Simulation summary

compound; symmetry; case; method; remark; result
Co₄B₆O₁₃; #217; Cu replacing Co, substituted fraction x = 1/8; DFT (r2SCAN); not the ground state; "total spin moment per cell 22 Bohr magnetons; largest local magnetic moment (spin contribution) 2.618 Bohr magnetons"
W₂MoS₅Te; #156; neutral Mo vacancy, 36 atoms per supercell; r2SCAN+rVV10; doubtful: the moment doesn't fit the electron count, so bands are partly filled on this k-mesh; "total spin moment per cell 2.75 Bohr magnetons; largest local magnetic moment (spin contribution) 0.236 Bohr magnetons"
GdH₂O₂Cl; #11; Zr replacing Gd, substituted fraction x = 1/4; DFT (PBEsol); doubtful; "total spin moment per cell 21.08 Bohr magnetons; largest local magnetic moment (spin contribution) 6.763 Bohr magnetons"
cubic calcium metasilicate perovskite; #221; W replacing Ca, substituted fraction x = 1/8; mBEEF; -; "total spin moment per cell 4 Bohr magnetons; largest local magnetic moment (spin contribution) 3.192 Bohr magnetons"
germanium (Ge); #164; substitutional Rh dopant, substituted fraction x = 1/36; AM05; doubtful; "total spin moment per cell 0.228 Bohr magnetons; largest local magnetic moment (spin contribution) 0.054 Bohr magnetons"
nevskite (BiSe); P-3m1; Cd substituting for Bi (site 2 of 3), 1 in 18; r2SCANh; doubtful; "total spin moment per cell 0.000 Bohr magnetons; largest local magnetic moment (spin contribution) 0.000 Bohr magnetons"
pyrite-type magnesium peroxide; -; B replacing O, x_B = 3.12%; DFT (r2SCAN); -; "total spin moment per cell 1 Bohr magnetons; largest local magnetic moment (spin contribution) 0.141 Bohr magnetons"
monocalcium aluminate (CaAl₂O₄); #11; Zr replacing Al (site 2 of 2), substituted fraction x = 1/8; DFT (PBEsol); -; total spin moment per cell 1 Bohr magnetons
Sn2TiO4; P42/mbc; P substituting for Sn, 1 in 8; r2SCAN+rVV10; doubtful: the cells may be in different spin or electronic states, so their differences needn't come from the stated change; "total spin moment per cell 0.333 Bohr magnetons; largest local magnetic moment (spin contribution) 0.159 Bohr magnetons"
BeCdZn2S4; Cm; Cl substituting for S (site 1 of 8), 1 in 16; DFT (PBEsol); doubtful: the moment doesn't fit the electron count, so bands are partly filled on this k-mesh; "total spin moment per cell 0.556 Bohr magnetons; largest local magnetic moment (spin contribution) 0.054 Bohr magnetons"
Ba₂UCu₂S₅; #12; neutral Cu vacancy, 30 atoms per supercell; PBEsol+SOC; doubtful: the moment doesn't fit the electron count, so bands are partly filled on this k-mesh; "total spin moment per cell 3.924 Bohr magnetons; largest local magnetic moment (spin contribution) 1.375 Bohr magnetons; maximum magnitude of the site-projected orbital moment 1.812 Bohr magnetons"
Cd6SSe2Te3; Cm; Sb substituting for Te (site 2 of 3), 16.7% Sb; DFT-LDA; doubtful; "total spin moment per cell 0.218 Bohr magnetons; largest local magnetic moment (spin contribution) 0.086 Bohr magnetons"